DFT results

SevenNet-0 (machine-learned potential) run on tetragonal Ti4TaV3N4 (titanium tantalum vanadium nitride) (I4mm) (remark: doubtful: the cell and its end members may not have kept one structure) finished: excess enthalpy over a mechanical mixture of P4/nmm TiVN and P4/nmm TiTaN = 37.99 meV atom⁻¹